Calculated properties

When indium gallium aluminum oxide (In2GaAlO4) (space group P-31m) is calculated with optB88-vdW (remark: doubtful: it includes the strain energy of another functional's geometry), the total energy with respect to the P-3m1-ordered phase is -4.073 meV atom⁻¹. We ran r²SCAN on AuCuO2 (space group R-3m) and found that its electronic density of states near the Fermi level (within about 0.2 eV) is 0.459 states/eV per atom and its Fermi-surface average of v_F is 3.436 10⁵ m/s. When tin platinum telluride (SnPtTe4) (space group P3m1) is calculated with PBE+D3(BJ), the ΔE_f is -0.25 eV per atom. When Cd6S2Se3Te (space group P31m) is calculated with PBE+D3, the harmonic average of the effective mass of holes over crystal directions is 0.234 m_0. We ran PET-OMAD-S (machine-learned potential) on In2GaAlAs4 (space group Pmm2) (on the lattice of In2GaAlSb4) (remark: without LO-TO splitting) and found that its top zone-centre optical mode is 263 cm^-1. When manganese nickel fluoride (MnNiF4) (space group Cmmm) is calculated with PET-OMat-S (machine-learned potential), the bulk elastic modulus is 94 GPa. We ran r²SCAN on a sheet of BiSb3Se3Te3 (+3% uniaxial strain in its plane, at right angles to a shortest lattice vector) (remark: doubtful) and found that its electron affinity is 4.79 eV. When Si5Ge4Sn (space group R3m) (at 2 GPa) is calculated with PBEsol, the electronic density of states near the Fermi level (within about 0.2 eV) is 0.100 states/eV per atom. In the lab, LiNbO3 (R3c) at ambient pressure shows an optical gap of 3.8 eV (single crystal, approximate, absorption edge at 330 nm). When ilmenite LiNbO3 (at 12 GPa) is calculated with HSE06@PBE, the theoretical bandgap energy is 5.73 eV. When Zn2Ge2AsP3 (space group C2) (at 6 GPa) is calculated with r²SCAN, the theoretical min. direct gap is 1.428 eV. We ran LDA on PtCuAl3 (space group I4mm) and found that its theoretical bandgap energy is 0.00 eV. When sodium aluminum phosphide (Na3AlP2) (space group C2/c) (-1.5% biaxial strain in the (001) plane) is calculated with r²SCAN, the largest Al–ligand distance in the first coordination shell is 2.403 Å and the strain component in the direction normal to (001) is 1.068 %. We ran PET-OMat-S (machine-learned potential) on Ga6BAs3Sb4 (space group R3m) and found that its Voigt–Reuss–Hill shear modulus is 33.63 GPa, its isotropic Young's modulus in the Voigt–Reuss–Hill (VRH) scheme is 83.40 GPa, its stiffness matrix element C11 is 99.94 GPa, its stiffness matrix element C12 is 29.84 GPa, its stiffness matrix element C13 is 26.09 GPa and its stiffness matrix element C33 is 118.0 GPa. When GeSi3 (space group R3m) (at 1.5 GPa) is calculated with HSE06@PBE, the theoretical bandgap energy is 1.07 eV. When breithauptite (NiSb) (space group P6_3/mmc) is calculated with r2SCAN+rVV10, the electronic density of states near the Fermi level (within about 0.2 eV) is 0.448 states/eV per atom and the Fermi-surface average of v_F is 7.232 10⁵ m/s. We ran PET-OMat-S (machine-learned potential) on Be3CoO4 (space group I-42m) and found that its stiffness matrix element C44 is 129.6 GPa, its VRH Poisson's ratio is 0.264, its longitudinal wave velocity of the polycrystalline aggregate is 8.911 km/s, its shear sound speed (polycrystalline) is 5.049 km/s and its Debye temperature derived from elastic moduli is 830.5 K. We ran RPBE on NaSnP (space group P63mc) (+3% biaxial strain in the (10-10) plane) and found that its V/N is 28.9 Å³ per atom. We ran MACE-MPA-0 (machine-learned potential) on a sheet of gold aluminum selenide (AuAlSe2) (+1.5% biaxial strain in its plane) (remark: doubtful: it relaxed to a cell whose proportions differ from the given one's by over 8%) and found that its strain-induced change in total energy is 2.801 meV atom⁻¹ and its average in-plane stress (tensile positive) is 0.636 N/m. When sodium scandium iron oxide (NaScFe2O4) (space group P4/mmm) is calculated with PBE, the ΔE_f is -1.82 eV per atom. We ran PW91 on AlBN2 (space group P-6m2) and found that its theoretical min. direct gap is 2.330 eV. We ran MACE-MPA-0 (machine-learned potential) on RuCo2NiSi8 (space group Cm) (+2.25% shear strain between [010] and [001]) and found that its strain-induced change in total energy is 1.156 meV atom⁻¹ and its τ is 1.210 GPa. We ran PBEsol on a sheet of tungsten molybdenum selenide (WMoSe4) and found that its theoretical bandgap energy is 1.55 eV. We ran PET-OMAD-S (machine-learned potential) on H2ZrWO6 (space group R-3) and found that its lowest optical phonon frequency at Γ (imaginary shown as negative) is -1410 cm^-1. Experimentally, InGaP2 (R3m) has a band gap of 1.8 eV (CuPt-ordered, 298 K, approximate, spontaneously ordered sample). When CuPt-ordered InGaP2 is calculated with HSE06, the theoretical bandgap energy is 1.34 eV.